Calculated properties

compound, case, functional, distance from Se to Al (the 4 nearest Al) [Å], stretching force constant between Se and Al (the 4 nearest Al) [eV/Å²]
zinc blende aluminum arsenide, "substitutional Se on the As site (Se_As), q = +1", DFT (PBEsol), 2.55, 3.0